Calculations on Ga_i^{0} in rhombohedral Sr-Ca-Zn-Ga compound SrCa2Zn2Ga2 (R-3m) (28-atom supercell, referenced to the pure elements) with vdW-DF3-opt2 (remark: doubtful: it includes the strain energy of another functional's geometry) yield a defect formation enthalpy ΔHf of -0.39 eV. Calculations on vacancy-ordered double perovskite cesium hexachlorotellurate(IV) (Fm-3m) with DFT-HSE06 yield a formation enthalpy of -1.36 eV/atom. Calculations on monoclinic tantalum tungsten sulfide TaW2S6 (Cm) with r2SCAN+D3(BJ)-ATM yield a DOS near EF (about ±0.4 eV) of 0.265 states/eV per atom. With DFT-HSE06, we obtain for a tetragonal Ti-Mo-Ru compound Ti5MoRu4(110) slab (P4/mmm) (d_slab = 8.6 Å) (remark: doubtful: it includes the strain energy of another functional's geometry) a surface energy σ of 2.92 J m⁻². Calculations on tetragonal Pt-Al-Sn compound Pt9AlSn2 (P4/mmm) with rev-vdW-DF2 yield a DOS near EF (about ±0.4 eV) of 0.407 states/eV per atom. Calculations on a monoclinic Si2CGe(010) slab (Cm) (d_slab = 10.0 Å) with vdW-DF3-opt2 yield a valence band maximum below the vacuum level of 4.90 eV. With MGGAC, we obtain for trigonal NiTeS (P3m1) a DOS near EF (about ±0.2 eV) of 0.394 states/eV per atom and a Fermi velocity averaged over the Fermi surface of 5.007 10⁵ m/s. With DFT-HSE06, we obtain for the (110) surface of NiAu2 (I4/mmm) (6.0 Å film) (remark: doubtful: it includes the strain energy of another functional's geometry) a surface energy σ of 1.31 J m⁻². Calculations on Zn_Mg in cubic barium magnesium oxide Ba3MgO (Pm-3m) (substitution level 1/8) with DFT-r2SCAN yield a DOS near EF (about ±0.4 eV) of 0.866 states/eV per atom. With HLE17, we obtain for tetragonal sodium iron phosphide NaFeP (P4/nmm) a theoretical energy gap of 0.00 eV. Calculations on Te_At (site 1 of 2) in rhombohedral LaFAt2 (R3m) (substitution level 1/14) with SOGGA (remark: doubtful: it includes the strain energy of another functional's geometry) yield a substitution energy E_sub of 1.92 eV. Calculations on tetragonal CsK2AsO4 (I-42m) with DFT-PBEsol yield a Voigt–Reuss–Hill shear modulus of 10.02 GPa, an E_Hill of 27.39 GPa, an elastic stiffness constant C11 of 70.58 GPa, an elastic stiffness constant C12 of 17.62 GPa and an elastic stiffness constant C13 of 26.80 GPa. With PET-OMat-S (machine-learned potential), we obtain for H_i^{0} in trigonal Sr-Ca-Zn compound SrCa3Zn8 (P3m1) (36-atom supercell, referenced to the pure elements) a defect formation enthalpy ΔHf of -0.01 eV. Calculations on Mg_Pd in orthorhombic Ta-Pd compound TaPd2 (Immm) (substitution level 1/18) with r2SCAN-L yield a DOS near EF (about ±0.4 eV) of 0.576 states/eV per atom. With DFT-PBEsol, we obtain for a neutral Te-on-Pb antisite in Pb2CdSeTe2 (P-3m1) (24-atom cell) a theoretical energy gap between occupied and unoccupied states of 0.067 eV. Calculations on a tetragonal strontium oxide Sr5O4(001) slab (I4/m) (d_slab = 10.4 Å) with HISS+SOC yield an electron affinity χ of 1.59 eV. Calculations on CsRbInBr5 (Pmmm) with DFT-PBEsol (remark: doubtful: the cell and its end members may not have kept one structure) yield a mixing enthalpy with respect to P4/mmm Cs2InBr5 and P4/mmm Rb2InBr5 of 0.056 meV per atom. Calculations on a tetragonal Mg-Co-Sn compound MgCo4Sn6(001) slab (I-42m) (d_slab = 4.7 Å) with DFT-r2SCAN (remark: doubtful) yield a DOS near EF (about ±0.2 eV) of 0.980 states/eV per atom. Calculations on Sb_Ti in a sheet of hafnium zirconium titanium sulfide HfZrTi2S8 (substitution level 1/6) with DFT-PBEsol yield a workfunction of 5.99 eV. Calculations on orthorhombic Hf4Fe4Ir2Rh2Al3In (Fmm2) with N12 yield a formation enthalpy of -0.72 eV/atom. With DFT-PBEsol, we obtain for Hf_Ti (site 2 of 3) in monoclinic titanium vanadium oxide Ti3VO6 (Pm) (substitution level 1/9) a cell parameter a of 4.998 Å, a unit-cell edge length b of 2.955 Å, a c-axis lattice parameter of 7.381 Å, a mean dopant–neighbour distance over the 6 closest atoms of 2.103 Å and a ΔV_atom/V_atom of 2.731 %. With MVS, we obtain for triclinic silver(II) sulphate (AgSO4) (P-1) a DOS near EF (about ±0.4 eV) of 0.321 states/eV per atom. With DFT-r2SCAN, we obtain for a neutral S vacancy in CuBiSF2 (Cmcm) (30-atom cell) a greatest distance moved by any host atom of 0.765 Å. With DFT-r2SCAN, we obtain for N_i^{0} in monoclinic Ba-Pt-Pd compound BaPtPd2 (C2/m) (36-atom supercell, referenced to the pure elements) a defect formation enthalpy ΔHf of 1.30 eV.